Computed values

Q: What does DFT-r2SCAN give for TaRu<sub>2</sub>Zn in Fm-3m?
A: The electrons per atom (filled shells, Ta 5d) is 3.8, the band centre from the Fermi level (filled shells, Ta 5d) is -2.75 eV, the electrons per atom (filled shells, Ru 4d) is 7.5, the band centre from the Fermi level (filled shells, Ru 4d) is -2.19 eV, the electrons per atom (filled shells, Zn 3d) is 9.9 and the band centre from the Fermi level (filled shells, Zn 3d) is -6.75 eV.

Task: estimate the DFT-r2SCAN result for Mg<sub>2</sub>Mn<sub>3</sub>CrS<sub>8</sub> in C2/m.
Answer: electrons per atom (filled shells, Mn 3d) 5.2, band centre from the Fermi level (filled shells, Mn 3d) -3.50 eV, electrons per atom (filled shells, Cr 3d) 4.7, band centre from the Fermi level (filled shells, Cr 3d) -2.66 eV, electrons per atom (filled shells, S 3p) 5.0 and band centre from the Fermi level (filled shells, S 3p) -3.37 eV

Task: estimate the DFT-r2SCAN result for K<sub>2</sub>ZrAs<sub>2</sub>O<sub>6</sub> in P-3m1.
Answer: electrons per atom (filled shells, As 4p) 1.8, band centre from the valence band top (filled shells, As 4p) -3.79 eV, electrons per atom (filled shells, O 2p) 5.0 and band centre from the valence band top (filled shells, O 2p) -2.76 eV

Q: What does r2SCAN+rVV10 give for C<sub>18</sub>H<sub>20</sub>N<sub>4</sub>NiO<sub>6</sub> in P-1?
A: The electrons per atom (filled shells, N 2p) is 3.7, the band centre from the valence band top (filled shells, N 2p) is -6.02 eV, the electrons per atom (filled shells, H 1s) is 0.6, the band centre from the valence band top (filled shells, H 1s) is -6.73 eV, the electrons per atom (filled shells, Ni 3d) is 8.3 and the band centre from the valence band top (filled shells, Ni 3d) is -1.46 eV.

Task: estimate the r2SCAN+rVV10 result for Rb<sub>3</sub>KLi<sub>2</sub>Bi<sub>2</sub> in P3m1.
Answer: electrons per atom (filled shells, Rb 4p) 6.0, band centre from the valence band top (filled shells, Rb 4p) -12.18 eV, electrons per atom (filled shells, K 3p) 6.0, band centre from the valence band top (filled shells, K 3p) -14.98 eV, electrons per atom (filled shells, Bi 6s) 1.8 and band centre from the valence band top (filled shells, Bi 6s) -9.23 eV

Task: estimate the r2SCAN+U result for AcNiF6 in C2/m.
Answer: electrons per atom (filled shells, Ni 3d) 7.9, band centre from the valence band top (filled shells, Ni 3d) -3.42 eV, electrons per atom (filled shells, Ac 6d) 0.8, band centre from the valence band top (filled shells, Ac 6d) -3.55 eV, electrons per atom (filled shells, Ac 5f) 0.3 and band centre from the valence band top (filled shells, Ac 5f) -3.18 eV

Task: estimate the r2SCAN+rVV10 result for AuIn<sub>2</sub>Se<sub>4</sub> in I-4.
Answer: electrons per atom (filled shells, Au 5d) 9.5, band centre from the Fermi level (filled shells, Au 5d) -3.41 eV, electrons per atom (filled shells, In 5s) 1.0, band centre from the Fermi level (filled shells, In 5s) -5.96 eV, electrons per atom (filled shells, In 5p) 1.6 and electrons per atom (filled shells, Se 4p) 4.5

Q: What does DFT-r2SCAN give for TiCrGaC in P-3m1?
A: The electrons per atom (filled shells, Ti 3d) is 2.8, the band centre from the Fermi level (filled shells, Ti 3d) is -2.39 eV, the electrons per atom (filled shells, Cr 3d) is 4.9, the band centre from the Fermi level (filled shells, Cr 3d) is -2.49 eV, the electrons per atom (filled shells, Ga 4s) is 1.2 and the band centre from the Fermi level (filled shells, Ga 4s) is -6.07 eV.

Task: estimate the DFT-r2SCAN result for Fe2CoPt4Cu in P4mm.
Answer: electrons per atom (filled shells, Fe 3d) 6.5, band centre from the Fermi level (filled shells, Fe 3d) -3.32 eV, electrons per atom (filled shells, Co 3d) 7.6, band centre from the Fermi level (filled shells, Co 3d) -2.68 eV, electrons per atom (filled shells, Pt 5d) 9.1 and band centre from the Fermi level (filled shells, Pt 5d) -3.63 eV

Q: What does DFT-r2SCAN give for Ca<sub>5</sub>PtAg<sub>2</sub> in Pbam?
A: The electrons per atom (filled shells, Pt 5d) is 9.6, the band centre from the Fermi level (filled shells, Pt 5d) is -3.18 eV, the electrons per atom (filled shells, Ag 4d) is 9.9 and the band centre from the Fermi level (filled shells, Ag 4d) is -5.04 eV.

Task: estimate the DFT-r2SCAN result for Ta<sub>3</sub>SnC<sub>2</sub> in P6<sub>3</sub>/mmc.
Answer: electrons per atom (filled shells, Ta 5d) 3.9, band centre from the Fermi level (filled shells, Ta 5d) -4.17 eV, electrons per atom (filled shells, Sn 5s) 1.4, band centre from the Fermi level (filled shells, Sn 5s) -8.48 eV, electrons per atom (filled shells, Sn 5p) 2.7 and band centre from the Fermi level (filled shells, Sn 5p) -4.58 eV

Q: What does DFT-r2SCAN give for CuHfZrS<sub>4</sub> in Imma?
A: The electrons per atom (filled shells, Cu 3d) is 9.7, the band centre from the Fermi level (filled shells, Cu 3d) is -2.76 eV, the electrons per atom (filled shells, Hf 5d) is 2.7, the electrons per atom (filled shells, Zr 4d) is 2.8, the electrons per atom (filled shells, S 3p) is 4.7 and the band centre from the Fermi level (filled shells, S 3p) is -4.61 eV.

Task: estimate the DFT-r2SCAN result for Ca<sub>12</sub>Pd<sub>6</sub>Bi in Im-3.
Answer: electrons per atom (filled shells, Pd 4d) 9.7, band centre from the Fermi level (filled shells, Pd 4d) -2.86 eV, electrons per atom (filled shells, Bi 6s) 1.9, band centre from the Fermi level (filled shells, Bi 6s) -10.80 eV, electrons per atom (filled shells, Bi 6p) 4.9 and band centre from the Fermi level (filled shells, Bi 6p) -2.32 eV

Q: What does DFT-r2SCAN give for Sc2MgPt4Zn in R-3m?
A: The electrons per atom (filled shells, Sc 3d) is 1.9, the band centre from the Fermi level (filled shells, Sc 3d) is -3.20 eV, the electrons per atom (filled shells, Pt 5d) is 9.2, the band centre from the Fermi level (filled shells, Pt 5d) is -3.56 eV, the electrons per atom (filled shells, Zn 3d) is 10 and the band centre from the Fermi level (filled shells, Zn 3d) is -7.40 eV.

Task: estimate the r2SCAN+rVV10 result for AgIn<sub>5</sub>Te<sub>8</sub> in P-42m.
Answer: electrons per atom (filled shells, Ag 4d) 9.9, band centre from the valence band top (filled shells, Ag 4d) -3.54 eV, electrons per atom (filled shells, In 5s) 1.1, band centre from the valence band top (filled shells, In 5s) -6.16 eV, electrons per atom (filled shells, In 5p) 1.7 and electrons per atom (filled shells, Te 5s) 1.7

Task: estimate the DFT-r2SCAN result for LaPtGa in P6<sub>3</sub>/mmc.
Answer: electrons per atom (filled shells, La 5d) 2.0, band centre from the Fermi level (filled shells, La 5d) -2.70 eV, electrons per atom (filled shells, La 4f) 0.2, band centre from the Fermi level (filled shells, La 4f) -1.99 eV, electrons per atom (filled shells, Pt 5d) 8.9 and band centre from the Fermi level (filled shells, Pt 5d) -3.45 eV

Q: What does DFT-r2SCAN give for EuAgScS3 in C2/m?
A: The electrons per atom (filled shells, S 3p) is 4.8 and the band centre from the Fermi level (filled shells, S 3p) is -4.06 eV.

Q: What does DFT-r2SCAN give for AlPO4 in P63mc?
A: The electrons per atom (filled shells, Al 3p) is 0.7, the band centre from the valence band top (filled shells, Al 3p) is -4.57 eV, the electrons per atom (filled shells, P 3p) is 1.0, the band centre from the valence band top (filled shells, P 3p) is -5.36 eV, the electrons per atom (filled shells, O 2p) is 5.2 and the band centre from the valence band top (filled shells, O 2p) is -2.84 eV.

Task: estimate the DFT-r2SCAN result for Pt3Al in P4/mbm.
Answer: electrons per atom (filled shells, Pt 5d) 9.0, band centre from the Fermi level (filled shells, Pt 5d) -3.59 eV, electrons per atom (filled shells, Al 3p) 2.1 and band centre from the Fermi level (filled shells, Al 3p) -4.98 eV

Task: estimate the DFT-r2SCAN result for Sc<sub>4</sub>CSb<sub>2</sub> in I4/mmm.
Answer: electrons per atom (filled shells, Sc 3d) 1.9, band centre from the Fermi level (filled shells, Sc 3d) -2.58 eV, electrons per atom (filled shells, C 2p) 3.5, band centre from the Fermi level (filled shells, C 2p) -3.15 eV, electrons per atom (filled shells, Sb 5s) 1.6 and band centre from the Fermi level (filled shells, Sb 5s) -10.16 eV

Q: What does DFT-r2SCAN give for CuSbOSe in Aem2?
A: The electrons per atom (filled shells, O 2p) is 5.0, the band centre from the valence band top (filled shells, O 2p) is -5.05 eV, the electrons per atom (filled shells, Se 4p) is 4.8 and the band centre from the valence band top (filled shells, Se 4p) is -3.65 eV.

Task: estimate the DFT-r2SCAN result for In<sub>2</sub>PaNbO<sub>8</sub> in Cmmm.
Answer: electrons per atom (filled shells, In 5s) 0.5, band centre from the valence band top (filled shells, In 5s) -4.98 eV, electrons per atom (filled shells, In 5p) 0.7, band centre from the valence band top (filled shells, In 5p) -3.30 eV, electrons per atom (filled shells, Pa 6d) 1.5 and band centre from the valence band top (filled shells, Pa 6d) -3.34 eV

Q: What does DFT-r2SCAN give for Ti4As3 in I-43d?
A: The electrons per atom (filled shells, Ti 3d) is 3.0, the band centre from the Fermi level (filled shells, Ti 3d) is -2.20 eV, the electrons per atom (filled shells, As 4s) is 1.5, the band centre from the Fermi level (filled shells, As 4s) is -12.14 eV, the electrons per atom (filled shells, As 4p) is 3.9 and the band centre from the Fermi level (filled shells, As 4p) is -4.26 eV.

Q: What does DFT-r2SCAN give for La<sub>2</sub>Pt<sub>7</sub>Al<sub>12</sub> in P-6?
A: The electrons per atom (filled shells, La 5d) is 2.2, the band centre from the Fermi level (filled shells, La 5d) is -2.81 eV, the electrons per atom (filled shells, La 4f) is 0.2, the band centre from the Fermi level (filled shells, La 4f) is -2.10 eV, the electrons per atom (filled shells, Pt 5d) is 9.0 and the band centre from the Fermi level (filled shells, Pt 5d) is -4.30 eV.